Calculated properties

At the r2SCAN meta-GGA level, orthorhombic Ba2LaCu3O7 (+1.5% equibiaxial strain in (001)) shows a cell volume per atom of 14.0 Å^3/atom.
According to r2SCAN meta-GGA, Cs2MgH2F2 (I4/mmm) (ε_[001] = +3%, uniaxial) has a computed band gap Eg of 4.18 eV.
According to DFT (PBE), a 2D sheet of Bi2S3 (keeping the Bi2Se3 lattice) has a conduction band minimum below the vacuum level of 5.72 eV.
According to TPSS, SnGeTe2 (P4/mmm) has a computed band gap Eg of 0.00 eV.
According to DFT (PBEsol), Ge9Si7 (Pm) (+2.4% equibiaxial strain in (100)) has a longest Si bond length in the first coordination shell of 2.464 Å and a strain along the (100) plane normal of -1.220 %.
According to AM05, PtIn2 (Fm-3m) has a computed band gap Eg of 0.00 eV.
According to DFT (PBEsol), SnSi4 (Cm) (-1.2% equibiaxial strain in (001)) has a longest Sn bond length in the first coordination shell of 2.587 Å and a strain along the (001) plane normal of 0.578 %.
According to DFT (PBEsol), Ge7C (Cm) has a formation energy from the elements of 0.33 eV atom⁻¹.
According to PBE+D3(BJ), AuAlCl2Br2 (Cm) has a formation energy from the elements of -0.92 eV atom⁻¹.
According to DFT (PBE), Zn5C2Te (P-62m) has a shear modulus (VRH average) of 31.13 GPa, a Young's modulus (Voigt–Reuss–Hill average) of 81.53 GPa, a single-crystal elastic constant C11 of 102.3 GPa, a single-crystal elastic constant C12 of 51.50 GPa, a single-crystal elastic constant C13 of 28.58 GPa and a single-crystal elastic constant C33 of 249.3 GPa.
According to DFT (PBEsol), Ga2AsSb (R3m) (keeping the Ga2PSb lattice) has a ⟨dNN⟩ of 2.472 Å and an As-site bond length averaged over the 4 nearest neighbours of 2.457 Å.
At the revTPSS level, CoCd2TeO6 (Fm-3m) shows an electronic DOS in a window of about ±0.2 eV centered on the Fermi energy of 0.552 states/eV per atom, a spin polarisation of the electronic states near the Fermi level of -92.44 % and a largest atomic spin magnetic moment of 2.609 μB.
At the DFT (PBE) level, HfZrNb2O8 (P-4m2) (-1% equibiaxial strain in (001)) shows a total energy per atom referenced to zero strain of 4.188 meV per atom and a half-trace of the in-plane stress tensor (compression negative) of -5.756 GPa.
According to DFT (PBEsol), Zn2SbI (P-6m2) has a density of states at the Fermi level of 0.308 states/eV per atom and an average band velocity magnitude at EF of 6.935 10⁵ m/s.
At the GW (G0W0 from PBE) level, WMoS2Te2 (P3m1) (external pressure of 2 GPa) shows a computed Eg^dir of 1.695 eV.
According to LAK, M'-LuTaO4 (P2/c) has a computed band gap Eg of 4.77 eV.
At the DFT-LDA level, Rb2LiOs2O6 (R-3) shows a largest atomic spin magnetic moment of 0.340 μB.
As measured, ZnCl2 (low-pressure phase) has a bulk modulus of 15.1 GPa. According to vdW-DF-C09, ZnCl2 (R-3m) has a B0 of 34 GPa.
At the DFT (PBE) level, beta1-Ni3Si shows a cell volume per atom of 10.8 Å^3/atom.
According to PET-MAD-S 1.6 (machine-learned potential), TiW (Cmmm) (remark: without LO-TO splitting) has a highest Γ-point phonon frequency of 226 cm^-1.
According to DFT (PBEsol), Y3Sc2In3N8 (Cm) (+1% biaxial strain in the (010) plane) has a computed Eg^dir of 1.147 eV.
At the DFT-LDA level, MgZn3S2Se2 (P3m1) shows a formation energy from the elements of -0.90 eV atom⁻¹.
According to DFT (PBEsol), CeTi2Si2Sb (P4mm) has a total magnetic moment per atom of 0.13 μB/atom.
At the HSEsol level, a 2D sheet of NiIBr (+2% in-plane biaxial strain) shows a largest atomic spin magnetic moment of 1.502 μB.
At the PBE+D3(BJ) level, WTiSSe3 (P3m1) (+3% biaxial strain in the (0001) plane) shows a cell length a of 3.413 Å, a cell parameter along the c axis of 12.30 Å, a calculated density of 6.699 g/cm^3, a ⟨dNN⟩ of 2.524 Å, a minimum first-shell distance around W of 2.456 Å and a longest W bond length in the first coordination shell of 2.575 Å.
At the revTPSS level, A15 Nb3Al (Pm-3n) (+1% biaxial strain in the (110) plane) shows an electronic DOS in a window of about ±0.2 eV centered on the Fermi energy of 1.378 states/eV per atom.
According to r2SCAN meta-GGA, Hg5S4Te (I-4m2) has a formation energy from the elements of -0.18 eV atom⁻¹.
According to PET-MAD-S 1.6 (machine-learned potential), cubic perovskite CsHgF3 (+1% equibiaxial strain in (001)) has a total energy per atom referenced to zero strain of 1.098 meV per atom and a half-trace of the in-plane stress tensor (compression negative) of 0.894 GPa.
According to DFT (PBE), Na2TaNbO6 (R3) (+1% biaxial strain in the (0001) plane) (remark: doubtful) has a harmonic average of the effective mass of holes over crystal directions of 3.006 m_0.
At the MACE-MPA-0+D3(BJ) (machine-learned potential) level, beta-InSe (external pressure of 2 GPa) shows a wavenumber of the lowest-lying optical phonon at the Brillouin zone centre (negative if imaginary) of 21.10 cm^-1.
According to PET-OMat-S (machine-learned potential), SnGeSe2 (R-3m) (+1.2% uniaxial strain along [11-20]) has a cell volume per atom of 25.3 Å^3/atom.
At the DFT (PBEsol) level, TiAl (P4/nmm) (ε_[100] = -1%, uniaxial) shows an electronic DOS in a window of about ±0.2 eV centered on the Fermi energy of 0.915 states/eV per atom, an average band velocity magnitude at EF of 2.682 10⁵ m/s, a total energy per atom referenced to zero strain of 0.976 meV per atom and a uniaxial tensile stress (negative in compression) of -1.760 GPa.